Crystal  Symmetry  Case  Method  Remark  Top optical phonon [cm-1]
InAl3Sb4  Cm  -  PBEsol  without LO-TO splitting  313
SiBr4  I-42m  at 2 GPa  PET-OMAD-S+D3(BJ) (machine-learned potential)  without LO-TO splitting  477
cubic Y-Zr-Sn compound YZrSn4  F-43m  -  PBEsol  without LO-TO splitting  216
monoclinic Pt-Pd-Cd compound PtPdCd  C2/m  -  r2SCAN  without LO-TO splitting  190
Mg2Bi2O7  C2/m  -  MACE-MPA-0 (machine-learned potential)  without LO-TO splitting  753
tetragonal MgPt2Si (magnesium platinum silicide)  I4/mmm  -  HSE06  without LO-TO splitting  334
SrTa2O6  C2/m  -  PBEsol  without LO-TO splitting  843
trigonal Y-Pd-Cu-Ga compound YPd2CuGa2  P-3m1  -  PBEsol  without LO-TO splitting  227